Ga4Al2N5Sb (Cm) was studied in PET-OMAD-S (machine-learned potential) (remark: doubtful: it relaxed to a cell whose proportions differ from the given one's by over 8%), where its bulk modulus equals 135 GPa.
Within HSE06+D3, C8H9FN2O3 (No. 2) is found to have a volume of 9.0 Å³ per atom.